DFT results

AlGeTe3 [C2/m] by r2SCAN+D4 -> net moment 0.00 μB per atom
BaZrF6 (barium fluorozirconate) [#67] by r2SCAN meta-GGA -> net moment 0.00 μB per atom
LiHSe (lithium hydroselenide) [#160] by DFT (PBE) -> net moment 0.00 μB per atom
MgZn2-type CaAl2 by r2SCAN meta-GGA -> net moment 0.00 μB per atom